tetragonal iridium dioxide (P4_2/mnm, no. 136), Rh impurity, rich limits set by the pure elements or spontaneous vacancies, ignoring other compounds / r²SCAN (remark: this method missed its lab check) / equilibrium E_a for Ir-vacancy-assisted diffusion from the ground-state site, Ir-rich 8.46 eV / equilibrium activation energy Q for diffusion via Ir vacancies in the O-rich limit, measured from its lowest-energy site 5.61 eV